Crystal & Space group & Functional & Formation energy [eV per atom] \\
\hline
Sr$_{4}$RuO$_{6}$ & R$\bar{3}$c & r2SCAN & -2.59 \\
Cs$_{4}$FeGa$_{3}$S$_{8}$ & P1 & r2SCAN & -1.19 \\
Ni$_{3}$(PO$_{4}$)(P$_{2}$O$_{7}$) & P2$_{1}$/c & HSE06 & -1.94 \\
promethium(III) sulfide & R$\bar{3}$c & r2SCAN & -2.34 \\